Relaxed structures from a DFT study of Ru substituting for Co at the coincidence interface of B20 CoSi(001) with O-terminated α-quartz SiO2(0001)

They can include metastable forms and reference structures, such as a clean host or a free molecule. Learned potentials proposed many of the starting structures, and made any amorphous part.

A periodic cell (Co80O84RuSi116), relaxed in r2SCAN with the first 53 atoms held:
281
Lattice="8.7644 0 0 -4.3822 17.5288 0 0.4487 0.4788 22.386" pbc="T T T"
Si 4.961 2.106 0.055
Si 5.24 7.024 0.192
Co 1.742 8.999 0.379
Si 0.798 11.449 0.407
Si 0.875 2.585 0.453
Si -3.545 15.672 0.505
Si 0.904 15.664 0.513
Co 1.72 0.313 0.612
Co 6.08 4.742 0.554
Co 1.71 4.808 0.555
Si 0.775 6.864 0.585
Co 6.117 9.206 0.722
Co 1.696 13.531 0.729
Co 6.09 0.322 0.773
Co -2.66 13.545 0.801
Si -0.496 4.602 1.247
Si 8.269 0.207 1.279
Si -0.508 8.976 1.32
Si 3.877 13.313 1.329
Si 3.868 0.141 1.441
Co 3.057 2.437 1.383
Si 3.843 4.599 1.356
Co -1.408 6.84 1.446
Co 3.075 6.915 1.446
Si 3.875 9.056 1.356
Co -1.292 11.284 1.366
Si -0.504 13.457 1.439
Co 7.423 2.461 1.516
Co 2.893 11.208 1.535
Co -1.381 15.606 1.588
Co 3.031 15.618 1.562
Si 5.923 9.866 20.24
Si 1.779 1.91 20.289
Si 1.935 6.838 20.293
Si 1.665 12.05 20.29
Si -2.712 14.77 20.303
Si 1.408 17.558 20.334
Si 5.902 5.007 20.362
O 5.599 11.293 20.96
O 2.257 5.487 21.055
O 2.32 0.68 21.152
O 5.605 1.396 21.216
O 0.958 2.953 21.24
O -2.026 13.551 21.185
O 5.63 6.295 21.336
O 5.339 15.816 21.296
O 1.158 16.252 21.252
O 1.503 8 21.426
O 6.083 8.739 21.401
O 1.635 10.843 21.438
O 1.351 13.187 21.415
O 6.093 3.86 21.544
Si -2.283 12.115 22.076
Co 0.834 1.567 2.686
Co 5.189 1.591 2.735
Si 1.706 3.799 2.688
Si 6.035 3.794 2.652
Co 0.839 5.945 2.708
Co 5.184 5.955 2.682
Si 1.689 8.202 2.691
Si 6.04 8.175 2.728
Co 0.755 10.287 2.695
Co 5.197 10.34 2.791
Si -2.736 12.514 2.777
Si 1.659 12.566 2.793
Co 0.801 14.726 2.841
Co 5.148 14.711 2.783
Si -2.727 16.944 2.785
Si 1.683 16.942 2.813
Si -1.329 5.953 3.522
Si 3.067 5.978 3.538
Si -1.355 10.357 3.544
Si 3.047 1.588 3.559
Si 7.441 1.591 3.57
Co -0.405 3.727 3.595
Co 3.934 3.716 3.6
Co -0.442 8.1 3.618
Co 3.94 8.12 3.635
Si 3.043 10.356 3.585
Si -1.357 14.733 3.644
Si 3.036 14.733 3.635
Co -0.462 12.481 3.673
Co 3.911 12.481 3.688
Co -0.458 16.876 3.701
Co 3.936 16.887 3.681
Co 1.725 0.277 4.937
Co 6.127 0.266 4.944
Si 5.259 2.405 4.934
Co 1.761 4.638 4.868
Co 6.133 4.63 4.852
Si 0.887 6.782 4.921
Si 5.259 6.768 4.914
Co 1.735 9.034 4.886
Co 6.104 9.026 4.897
Co -2.668 13.411 4.946
Si 0.871 2.402 4.952
Si 0.854 11.165 4.965
Si 5.241 11.173 4.993
Co 1.726 13.402 4.971
Si -3.548 15.563 5.016
Si 0.856 15.565 5.029
Si -0.49 4.604 5.72
Si 3.893 4.582 5.731
Si -0.527 8.983 5.74
Si 3.84 0.21 5.841
Si 8.228 0.221 5.838
Co 3.006 2.435 5.825
Co 7.404 2.462 5.804
Co -1.371 6.823 5.759
Co 3.023 6.829 5.793
Si 3.872 8.977 5.769
Si -0.52 13.367 5.809
Si 3.859 13.354 5.825
Co -1.383 11.225 5.853
Co 2.966 11.222 5.856
Co -1.411 15.632 5.859
Co 2.985 15.619 5.884
Co 5.192 1.533 7.041
Co 0.774 1.541 7.108
Si 1.711 3.748 7.118
Co 0.856 5.912 7.056
Co 5.218 5.909 7.052
Si 1.708 8.127 7.135
Si 6.07 8.145 7.095
Co 0.817 10.237 7.066
Co 5.168 10.282 7.115
Co 0.809 14.682 7.131
Si 6.102 3.74 7.151
Si -2.735 12.54 7.2
Co 5.135 14.715 7.158
Si -2.75 16.925 7.236
Si 1.647 16.941 7.27
Si 1.639 12.479 7.359
Co 3.962 3.743 7.91
Co -0.389 3.803 7.936
Si 3.075 5.949 7.924
Si -1.275 5.997 7.909
Co -0.434 8.09 7.933
Si 2.998 10.282 7.934
Si 2.944 14.636 7.948
Si -1.389 14.669 7.867
Si 7.428 1.613 8.021
Co 3.919 8.07 8.039
Si -1.238 10.419 8.034
Co 3.899 12.47 8.016
Co -0.547 12.593 8.042
Si 3.157 1.595 8.055
Co -0.491 16.823 8.144
Co 3.839 16.932 8.138
Co 1.692 0.385 9.24
Co 6.209 4.722 9.184
Co 6.156 9.042 9.172
Co 1.755 4.659 9.258
Si 5.333 6.793 9.321
Co -2.76 13.362 9.349
Si 0.865 6.802 9.411
Co 1.782 8.905 9.391
Co 0.688 11.089 9.447
Si 5.243 11.108 9.448
Co 1.645 15.845 9.398
Si 0.825 2.479 9.51
Ru 5.621 0.76 9.572
Co 1.907 13.276 9.63
Si -2.681 15.696 9.722
Co 3.952 14.993 9.83
Co 7.274 2.77 9.911
Si 4.084 4.665 9.919
Co -0.506 14.71 9.881
Si -0.484 9.116 9.988
Co 2.941 11.057 9.982
Co 3.129 2.515 10.089
Co -1.288 6.992 10.129
Si 4.037 9.022 10.146
Si -0.436 4.763 10.18
Co 3.029 6.682 10.218
Si -0.855 12.531 10.386
Si 3.234 17.213 10.369
Si -0.867 17.666 10.494
Si 4.066 12.901 10.598
Si 1.671 14.682 11.294
Si 5.775 2.11 11.438
Si 1.963 5.112 11.416
Si 1.606 9.999 11.416
O 4.06 8.062 11.578
O 3.886 17.613 11.83
O 0.279 4.981 11.9
O 4.322 2.7 12.024
O 7.165 6.79 11.987
O -1.205 12.138 11.964
O 0.163 14.99 11.967
O -1.141 17.189 12.077
O 0.15 9.939 12.224
O 4.298 12.75 12.227
O 2.527 14.671 12.693
O 6.613 1.885 12.839
O 2.589 4.494 12.781
O 2.511 9.719 12.773
Si -0.641 5.988 12.942
Si -0.457 16.074 13.037
Si 7.937 0.984 13.147
Si 3.639 8.609 13.075
Si -0.535 11.159 13.064
Si 3.705 3.464 13.333
Si 3.669 13.726 13.347
O 0.423 1.919 13.581
O 0.489 6.867 13.685
O 4.888 9.293 13.794
O 0.563 12.021 13.877
O 4.813 14.675 13.934
O 0.672 16.819 13.905
O 7.407 5.001 14
O 3.041 7.421 13.992
O -1.429 15.259 14.029
O 4.841 4.295 14.084
O -1.545 10.44 14.069
O 2.971 2.376 14.256
O 3.177 17.54 14.379
O 3.025 12.818 14.508
Si 1.484 2.04 14.81
Si 1.659 7.07 14.774
Si 6.05 9.661 14.841
Si -2.66 14.654 14.886
Si 6.177 4.569 14.95
Si 1.635 12.234 15.071
Si 1.779 17.087 15.052
O -2.391 13.152 15.448
O 1.529 0.611 15.528
O 6.57 8.297 15.542
O 1.869 5.722 15.619
O 6.558 3.215 15.732
O 1.236 8.282 15.747
O 1.973 10.821 15.755
O 2.073 15.713 15.835
O 1.085 3.207 15.853
O 5.632 0.734 16.034
O 5.855 5.77 15.979
O 5.515 10.677 15.976
O 1.041 13.286 16.151
O -2.974 15.57 16.164
Si 5.884 12.12 16.608
Si 1.439 4.562 16.662
Si 6.113 7.21 16.657
Si 1.485 9.585 16.657
Si -3.01 17.076 16.723
Si 6.006 2.12 16.793
Si 1.472 14.662 16.901
O 4.724 7.696 17.327
O 4.531 12.625 17.327
O 0.098 9.992 17.373
O 4.696 2.712 17.517
O 0.099 4.98 17.463
O 4.35 17.254 17.503
O 0.16 15.315 17.562
O 2.69 4.394 17.664
O 2.629 9.287 17.744
O -1.678 11.946 17.689
O -1.714 17.256 17.661
O 7.276 7.073 17.772
O 7.185 1.86 17.859
O 2.616 14.343 17.999
Si 3.822 8.455 18.428
Si -0.635 10.958 18.433
Si 3.781 3.579 18.531
Si -0.536 6.005 18.541
Si 3.782 13.368 18.546
Si -0.668 16.356 18.489
Si 8.164 0.797 18.586
O 0.699 1.55 19.134
O 0.349 17.435 19.127
O 4.737 9.516 19.233
O 0.463 11.843 19.234
O 4.743 4.629 19.33
O 0.654 6.787 19.285
O 4.904 14.194 19.338
O 3.207 7.39 19.457
O -1.433 10.006 19.469
O 3.054 12.269 19.509
O -1.492 15.432 19.513
O 3.049 2.627 19.576
O 7.3 5.186 19.59
O 2.914 17.574 19.725

A periodic cell (Co80O84RuSi116), relaxed in r2SCAN with the first 53 atoms held:
281
Lattice="8.7644 0 0 -4.3822 17.5288 0 0.4487 0.4788 22.386" pbc="T T T"
Si 4.961 2.106 0.055
Si 5.24 7.024 0.192
Co 1.742 8.999 0.379
Si 0.798 11.449 0.407
Si 0.875 2.585 0.453
Si -3.545 15.672 0.505
Si 0.904 15.664 0.513
Co 1.72 0.313 0.612
Co 6.08 4.742 0.554
Co 1.71 4.808 0.555
Si 0.775 6.864 0.585
Co 6.117 9.206 0.722
Co 1.696 13.531 0.729
Co 6.09 0.322 0.773
Co -2.66 13.545 0.801
Si -0.496 4.602 1.247
Si 8.269 0.207 1.279
Si -0.508 8.976 1.32
Si 3.877 13.313 1.329
Si 3.868 0.141 1.441
Co 3.057 2.437 1.383
Si 3.843 4.599 1.356
Co -1.408 6.84 1.446
Co 3.075 6.915 1.446
Si 3.875 9.056 1.356
Co -1.292 11.284 1.366
Si -0.504 13.457 1.439
Co 7.423 2.461 1.516
Co 2.893 11.208 1.535
Co -1.381 15.606 1.588
Co 3.031 15.618 1.562
Si 5.923 9.866 20.24
Si 1.779 1.91 20.289
Si 1.935 6.838 20.293
Si 1.665 12.05 20.29
Si -2.712 14.77 20.303
Si 1.408 17.558 20.334
Si 5.902 5.007 20.362
O 5.599 11.293 20.96
O 2.257 5.487 21.055
O 2.32 0.68 21.152
O 5.605 1.396 21.216
O 0.958 2.953 21.24
O -2.026 13.551 21.185
O 5.63 6.295 21.336
O 5.339 15.816 21.296
O 1.158 16.252 21.252
O 1.503 8 21.426
O 6.083 8.739 21.401
O 1.635 10.843 21.438
O 1.351 13.187 21.415
O 6.093 3.86 21.544
Si -2.283 12.115 22.076
Co 0.832 1.567 2.688
Co 5.187 1.59 2.739
Si 1.704 3.798 2.688
Si 6.032 3.792 2.654
Co 0.835 5.945 2.707
Co 5.181 5.955 2.683
Si 1.687 8.203 2.69
Si 6.038 8.175 2.727
Co 0.754 10.288 2.695
Co 5.196 10.341 2.791
Si -2.735 12.515 2.778
Si 1.66 12.567 2.793
Co 0.803 14.726 2.842
Co 5.151 14.711 2.784
Si -2.725 16.945 2.785
Si 1.685 16.943 2.815
Si -1.335 5.952 3.523
Si 3.063 5.978 3.539
Si -1.356 10.359 3.544
Si 3.047 1.589 3.561
Si 7.435 1.591 3.572
Co -0.411 3.725 3.593
Co 3.93 3.714 3.604
Co -0.446 8.102 3.615
Co 3.937 8.121 3.634
Si 3.042 10.358 3.585
Si -1.353 14.736 3.646
Si 3.038 14.734 3.635
Co -0.461 12.484 3.674
Co 3.911 12.483 3.688
Co -0.454 16.878 3.703
Co 3.939 16.888 3.677
Co 1.731 0.277 4.939
Co 1.751 4.635 4.865
Co 6.12 4.627 4.854
Si 0.88 6.784 4.914
Si 5.251 6.767 4.914
Co 1.73 9.036 4.883
Co 6.1 9.027 4.895
Co -2.662 13.412 4.946
Co 6.121 0.268 4.95
Si 0.863 2.4 4.952
Si 5.245 2.4 4.95
Si 0.853 11.167 4.965
Si 5.242 11.175 4.992
Co 1.727 13.404 4.973
Si -3.542 15.563 5.014
Si 0.86 15.567 5.035
Si -0.509 4.595 5.716
Si 3.88 4.584 5.736
Si -0.531 8.985 5.739
Si 3.849 0.218 5.847
Si 8.233 0.209 5.824
Co 3.006 2.428 5.84
Co 7.384 2.457 5.813
Co -1.379 6.827 5.757
Co 3.013 6.835 5.789
Si 3.867 8.98 5.766
Si -0.513 13.372 5.812
Si 3.861 13.356 5.825
Co -1.383 11.227 5.851
Co 2.966 11.226 5.855
Co -1.396 15.641 5.866
Co 2.987 15.617 5.883
Co 0.815 5.915 7.035
Co 0.751 1.534 7.1
Co 5.178 1.523 7.09
Si 1.679 3.745 7.097
Co 5.205 5.914 7.052
Si 1.694 8.13 7.133
Si 6.061 8.15 7.093
Co 0.812 10.244 7.067
Co 5.164 10.288 7.114
Co 0.817 14.691 7.142
Si 6.076 3.729 7.172
Si -2.729 12.54 7.2
Co 5.146 14.709 7.151
Si -2.732 16.925 7.221
Si 1.657 16.957 7.302
Si 1.645 12.488 7.357
Co -0.425 3.767 7.936
Co 3.93 3.76 7.914
Si -1.294 6.002 7.905
Si 3.061 5.964 7.921
Co -0.447 8.094 7.933
Si 2.993 10.289 7.935
Si -1.371 14.678 7.872
Si 7.374 1.529 7.997
Co 3.91 8.084 8.031
Si -1.243 10.423 8.037
Co 3.902 12.475 8.017
Co -0.541 12.591 8.037
Si 2.954 14.66 7.955
Si 3.123 1.613 8.089
Co 3.869 16.9 8.099
Co -0.461 16.868 8.211
Co 1.653 0.341 9.225
Co 1.665 4.707 9.161
Co 6.198 4.739 9.182
Co 6.144 9.049 9.171
Si 5.312 6.806 9.322
Co -2.747 13.369 9.34
Si 0.835 6.811 9.429
Co 1.768 8.912 9.389
Si 5.237 11.112 9.449
Co 1.69 15.96 9.41
Si 0.728 2.422 9.508
Co 0.683 11.101 9.451
Co 5.461 0.829 9.642
Co 1.904 13.329 9.6
Si -2.656 15.684 9.732
Co 3.971 15.015 9.83
Co 7.169 2.68 9.853
Si 4.087 4.704 9.931
Co -0.482 14.755 9.884
Si -0.497 9.116 9.992
Co 2.932 11.075 9.978
Co -1.306 6.99 10.139
Si 4.017 9.019 10.146
Ru 2.991 2.599 10.248
Si -0.485 4.74 10.152
Co 2.996 6.664 10.191
Si 3.169 17.5 10.223
Si -0.84 12.559 10.384
Si -0.896 17.669 10.513
Si 4.063 12.927 10.575
Si 1.696 14.749 11.276
Si 5.729 2.098 11.446
Si 2.014 4.874 11.351
Si 1.6 10.001 11.416
O 4.046 8.064 11.578
O 3.843 17.656 11.737
O 0.282 4.869 11.844
O 7.2 6.724 11.983
O -1.198 12.162 11.959
O 0.184 14.992 11.971
O 4.332 2.674 12.146
O -1.147 17.172 12.092
O 0.143 9.95 12.223
O 4.288 12.752 12.203
O 2.563 14.709 12.668
O 6.618 1.882 12.817
O 2.6 4.532 12.844
O 2.505 9.722 12.773
Si -0.589 5.906 12.911
Si -0.446 16.064 13.045
Si 7.944 0.979 13.099
Si 3.641 8.616 13.077
Si -0.536 11.177 13.06
Si 3.677 13.735 13.329
Si 3.703 3.491 13.415
O 0.435 1.901 13.559
O 0.54 6.796 13.64
O 4.897 9.306 13.78
O 0.565 12.034 13.871
O 4.838 14.662 13.916
O 0.679 16.822 13.904
O 7.444 4.951 13.99
O 3.063 7.433 14.009
O -1.407 15.245 14.044
O 4.851 4.321 14.142
O -1.549 10.466 14.067
O 2.959 2.405 14.332
O 3.193 17.515 14.321
O 3.023 12.832 14.489
Si 1.455 2.049 14.823
Si 1.67 7.055 14.758
Si 6.05 9.675 14.835
Si -2.65 14.648 14.887
Si 6.218 4.567 14.966
Si 1.805 17.083 15.031
Si 1.641 12.239 15.062
O 1.494 0.624 15.548
O 6.578 8.318 15.542
O -2.384 13.151 15.458
O 1.882 5.729 15.639
O 6.584 3.212 15.75
O 1.21 8.282 15.704
O 1.973 10.82 15.741
O 1.026 3.224 15.846
O 2.091 15.711 15.825
O 5.673 0.732 16.019
O 5.93 5.781 15.986
O 5.504 10.682 15.972
O 1.053 13.288 16.148
O -2.981 15.572 16.155
Si 1.483 9.573 16.63
Si 5.884 12.118 16.612
Si 1.429 4.562 16.663
Si 6.139 7.228 16.66
Si -3.017 17.072 16.729
Si 6.022 2.113 16.798
Si 1.482 14.667 16.894
O 4.741 7.685 17.33
O 4.532 12.626 17.329
O 0.109 9.985 17.37
O 4.705 2.696 17.519
O 0.098 4.995 17.471
O 4.348 17.234 17.522
O 0.169 15.32 17.553
O 2.685 4.362 17.654
O 2.637 9.26 17.706
O -1.676 11.934 17.688
O -1.711 17.251 17.654
O 7.294 7.107 17.786
O 7.19 1.851 17.873
O 2.62 14.348 17.998
Si 3.827 8.448 18.42
Si -0.629 10.948 18.431
Si 3.786 3.566 18.527
Si -0.536 6.019 18.546
Si 3.782 13.37 18.547
Si -0.664 16.353 18.484
Si 8.168 0.786 18.596
O 0.704 1.545 19.133
O 0.352 17.432 19.125
O 4.734 9.514 19.23
O 0.464 11.837 19.234
O 4.745 4.622 19.327
O 0.654 6.794 19.292
O 4.904 14.194 19.34
O 3.206 7.391 19.453
O -1.432 10.001 19.469
O 3.053 12.271 19.508
O -1.491 15.429 19.508
O 3.054 2.621 19.58
O 7.297 5.196 19.588
O 2.918 17.569 19.739

A periodic cell (Co80O84RuSi116), relaxed in r2SCAN with the first 53 atoms held:
281
Lattice="8.7644 0 0 -4.3822 17.5288 0 0.4487 0.4788 22.386" pbc="T T T"
Si 4.961 2.106 0.055
Si 5.24 7.024 0.192
Co 1.742 8.999 0.379
Si 0.798 11.449 0.407
Si 0.875 2.585 0.453
Si -3.545 15.672 0.505
Si 0.904 15.664 0.513
Co 1.72 0.313 0.612
Co 6.08 4.742 0.554
Co 1.71 4.808 0.555
Si 0.775 6.864 0.585
Co 6.117 9.206 0.722
Co 1.696 13.531 0.729
Co 6.09 0.322 0.773
Co -2.66 13.545 0.801
Si -0.496 4.602 1.247
Si 8.269 0.207 1.279
Si -0.508 8.976 1.32
Si 3.877 13.313 1.329
Si 3.868 0.141 1.441
Co 3.057 2.437 1.383
Si 3.843 4.599 1.356
Co -1.408 6.84 1.446
Co 3.075 6.915 1.446
Si 3.875 9.056 1.356
Co -1.292 11.284 1.366
Si -0.504 13.457 1.439
Co 7.423 2.461 1.516
Co 2.893 11.208 1.535
Co -1.381 15.606 1.588
Co 3.031 15.618 1.562
Si 5.923 9.866 20.24
Si 1.779 1.91 20.289
Si 1.935 6.838 20.293
Si 1.665 12.05 20.29
Si -2.712 14.77 20.303
Si 1.408 17.558 20.334
Si 5.902 5.007 20.362
O 5.599 11.293 20.96
O 2.257 5.487 21.055
O 2.32 0.68 21.152
O 5.605 1.396 21.216
O 0.958 2.953 21.24
O -2.026 13.551 21.185
O 5.63 6.295 21.336
O 5.339 15.816 21.296
O 1.158 16.252 21.252
O 1.503 8 21.426
O 6.083 8.739 21.401
O 1.635 10.843 21.438
O 1.351 13.187 21.415
O 6.093 3.86 21.544
Si -2.283 12.115 22.076
Co 0.836 1.568 2.685
Co 5.192 1.592 2.733
Si 1.708 3.8 2.686
Si 6.037 3.795 2.651
Co 0.838 5.946 2.706
Co 5.185 5.957 2.68
Si 1.688 8.204 2.689
Si 6.039 8.177 2.726
Co 0.753 10.289 2.695
Co 5.195 10.343 2.79
Si -2.737 12.516 2.779
Si 1.658 12.568 2.794
Co 0.802 14.727 2.843
Co 5.149 14.712 2.787
Si -2.724 16.945 2.786
Si 1.688 16.943 2.815
Si -1.329 5.955 3.52
Si 3.067 5.981 3.535
Si -1.358 10.36 3.544
Si 3.053 1.59 3.555
Si 7.442 1.592 3.569
Co -0.404 3.728 3.593
Co 3.937 3.717 3.599
Co -0.444 8.103 3.615
Co 3.938 8.123 3.633
Si 3.042 10.358 3.585
Si -1.355 14.737 3.647
Si 3.038 14.737 3.642
Co -0.465 12.484 3.675
Co 3.908 12.483 3.689
Co -0.45 16.878 3.701
Co 3.942 16.889 3.682
Co 6.133 4.634 4.849
Co 1.744 0.282 4.938
Si 0.878 2.406 4.945
Si 5.264 2.406 4.937
Co 1.761 4.641 4.862
Si 0.885 6.785 4.916
Si 5.258 6.772 4.909
Co 1.731 9.036 4.883
Co 6.1 9.03 4.895
Co -2.668 13.41 4.948
Co 6.134 0.268 4.951
Si 0.85 11.166 4.964
Si 5.239 11.176 4.994
Co 1.724 13.399 4.972
Si -3.541 15.568 5.021
Si 0.864 15.567 5.033
Si -0.491 4.606 5.715
Si 3.895 4.59 5.724
Si -0.532 8.985 5.737
Si 3.871 0.222 5.839
Si 8.243 0.228 5.832
Co 3.018 2.441 5.82
Co 7.407 2.466 5.803
Co -1.373 6.827 5.755
Co 3.02 6.833 5.789
Si 3.868 8.979 5.766
Si -0.525 13.369 5.814
Si 3.856 13.351 5.831
Co -1.388 11.228 5.857
Co 2.962 11.221 5.856
Co -1.395 15.641 5.862
Co 2.986 15.613 5.892
Co 0.849 5.915 7.048
Co 5.217 5.918 7.046
Co 5.208 1.549 7.066
Co 0.803 1.559 7.097
Si 1.713 3.757 7.107
Si 6.103 3.751 7.145
Si 1.702 8.126 7.131
Si 6.066 8.149 7.091
Co 0.809 10.233 7.063
Co 5.162 10.284 7.115
Co 0.8 14.681 7.128
Si -2.741 12.541 7.212
Co 5.149 14.702 7.151
Si -2.671 16.958 7.231
Si 1.647 16.958 7.306
Si 1.626 12.474 7.352
Co -0.388 3.803 7.934
Co 3.964 3.759 7.903
Si -1.28 6 7.902
Si 3.07 5.952 7.918
Co -0.441 8.09 7.932
Si 2.99 10.276 7.929
Si -1.393 14.681 7.883
Si 3.176 1.625 8.042
Si 7.402 1.627 8.007
Co 3.911 8.07 8.034
Si -1.246 10.417 8.036
Co 3.881 12.466 8.027
Si 2.919 14.607 7.963
Co -0.554 12.594 8.054
Co -0.441 16.836 8.184
Ru 3.895 16.905 8.247
Co 1.739 4.662 9.242
Co 6.203 4.729 9.176
Co 6.146 9.038 9.172
Co 1.788 0.415 9.253
Si 5.325 6.797 9.316
Si 0.853 6.797 9.409
Co 1.77 8.893 9.387
Co 0.669 11.068 9.439
Si 5.23 11.096 9.446
Co -2.784 13.354 9.366
Co 1.586 15.81 9.418
Si 0.827 2.462 9.5
Co 5.737 0.707 9.598
Co 1.84 13.227 9.652
Si -2.807 15.701 9.703
Co 7.212 2.765 9.874
Si 4.079 4.675 9.915
Co -0.559 14.755 9.902
Co 3.858 14.875 9.899
Si -0.496 9.107 9.992
Co 2.916 11.037 9.983
Co 3.145 2.532 10.098
Co -1.296 6.986 10.129
Si 4.025 9.011 10.145
Si -0.45 4.752 10.166
Co 3.016 6.677 10.213
Si -0.85 12.551 10.388
Si -0.718 17.653 10.427
Si 3.124 17.116 10.479
Si 4.057 12.824 10.657
Si 1.655 14.64 11.316
Si 5.781 2.038 11.386
Si 1.96 5.083 11.398
Si 1.609 9.983 11.422
O 4.052 8.048 11.575
O 0.272 4.951 11.885
O 3.841 17.538 11.893
O 4.318 2.638 11.972
O 7.164 6.77 11.986
O -1.197 12.146 11.964
O 0.148 14.942 11.996
O -1.007 17.213 12.021
O 0.146 9.941 12.216
O 4.291 12.688 12.286
O 2.501 14.613 12.721
O 6.575 1.821 12.819
O 2.592 4.446 12.751
O 2.496 9.688 12.786
Si -0.64 5.96 12.933
Si -0.441 16.075 13.03
Si 3.637 8.588 13.077
Si -0.535 11.16 13.063
Si 7.91 0.959 13.178
Si 3.711 3.41 13.289
Si 3.659 13.692 13.381
O 0.4 1.905 13.579
O 0.496 6.835 13.673
O 4.886 9.281 13.788
O 0.564 12.014 13.885
O 4.794 14.666 13.941
O 0.685 16.785 13.927
O 4.851 4.241 14.036
O 7.41 4.97 13.99
O 3.047 7.397 13.996
O -1.472 15.31 14.004
O -1.549 10.434 14.059
O 2.967 2.332 14.217
O 3.17 17.552 14.442
O 3.024 12.805 14.561
Si 1.481 2.022 14.793
Si 1.658 7.051 14.769
Si 6.047 9.655 14.834
Si 6.168 4.541 14.926
Si -2.669 14.662 14.879
Si 1.623 12.221 15.091
Si 1.77 17.07 15.088
O -2.385 13.159 15.438
O 1.524 0.597 15.52
O 6.563 8.291 15.537
O 1.866 5.71 15.622
O 6.543 3.193 15.721
O 1.226 8.266 15.736
O 1.103 3.194 15.838
O 1.956 10.805 15.766
O 5.835 5.757 15.937
O 2.077 15.695 15.862
O 5.514 10.68 15.963
O 5.604 0.713 16.064
O 1.02 13.271 16.169
O -2.978 15.562 16.169
Si 6.111 7.186 16.637
Si 5.893 12.12 16.597
Si 1.444 4.544 16.659
Si 1.481 9.559 16.659
Si -3.01 17.07 16.723
Si 6 2.108 16.798
Si 1.465 14.643 16.919
O 4.733 7.669 17.332
O 4.545 12.621 17.331
O 0.101 9.962 17.39
O 4.7 2.709 17.529
O 0.107 4.947 17.471
O 4.353 17.249 17.508
O 0.158 15.307 17.575
O 2.696 4.386 17.66
O 7.285 7.037 17.74
O 2.638 9.259 17.731
O -1.663 11.935 17.67
O -1.711 17.255 17.656
O 7.191 1.857 17.852
O 2.611 14.319 18.012
Si 3.831 8.44 18.426
Si -0.629 10.95 18.432
Si 3.783 3.577 18.536
Si -0.529 5.986 18.535
Si -0.669 16.357 18.491
Si 8.167 0.795 18.586
Si 3.789 13.354 18.551
O 0.701 1.551 19.132
O 0.348 17.437 19.128
O 4.744 9.508 19.225
O 0.468 11.841 19.228
O 4.742 4.633 19.331
O 0.657 6.779 19.276
O 4.905 14.19 19.341
O 3.212 7.387 19.463
O -1.432 10.01 19.474
O 3.061 12.256 19.515
O -1.495 15.438 19.517
O 3.05 2.628 19.582
O 7.301 5.184 19.592
O 2.914 17.575 19.725
